Simulation summary

BaAuZn2Ge (space group I4mm), Ag substituting for Au, 1 in 5 by PBEsol+D3(BJ) → electronic DOS in a window of about ±0.4 eV centered on the Fermi energy 0.392 states/eV per atom
Yb5Au3 (space group I4/mcm) by r²SCAN (remark: doubtful) → electronic DOS in a window of about ±0.4 eV centered on the Fermi energy 6.463 states/eV per atom
perovskite SmVO3 by GGA-PBEsol → electronic DOS in a window of about ±0.4 eV centered on the Fermi energy 1.720 states/eV per atom, spin polarization around the Fermi energy 81.14 %, largest atomic spin magnetic moment 5.350 μB
HfPtAl (space group P31m), neutral Al vacancy, 27-atom cell by r²SCAN → electronic DOS in a window of about ±0.4 eV centered on the Fermi energy 0.432 states/eV per atom